First-principles data

HfH(NH$_{2}$)* → HfH* + NH$_{2}$* on Hf/N-terminated HfN(100)
functional: RPBE//rev-vdW-DF2
remark: this method puts whole depositions too far uphill
surface reaction energy ΔE, each adsorbate in its own cell: 1.30 eV

β-ZrF$_{4}$(100) with one added ZrF$_{4}$ unit, ligand transfer F* + SiCl4 → Cl* + SiFCl3, which hands Cl to the added Zr atom (originally bonded to 6 F; already with 2 Cl in place of as many F), 1.54 nm² cell
functional: ωB97M-V//r2SCAN+rVV10
remark: not checked against measurements; the product has a lower form
overall reaction energy, separated reactants to separated products: 0.48 eV
ΔE$_{des}$ of the gaseous product: 0.61 eV

AlI$_{3}$* + CuCl* → AlClI$_{3}$* + Cu* on Al/Cu-terminated η2-CuAl(001) (b < c < a setting)
functional: RPBE//rev-vdW-DF2
remark: this method puts whole depositions too far uphill
surface reaction energy ΔE, each adsorbate in its own cell: 0.48 eV

otherwise H-passivated Ge(110) surface, reaction Ga(CH3)2* + H* → GaCH3* + CH4(g) (elimination from an adsorbed fragment; the group's CH3 leaves with the other site's H) at two bonded surface atoms (Ge-Ga(CH3)2 and Ge-H), 1.36 nm² cell
functional: ωB97M-V//r2SCAN+rVV10
remark: not checked against measurements
energy change of reaction, final state = separated products: 0.91 eV
reaction energy ΔE before by-product desorption, products adsorbed: 0.70 eV
energy of desorption of the gaseous product: 0.21 eV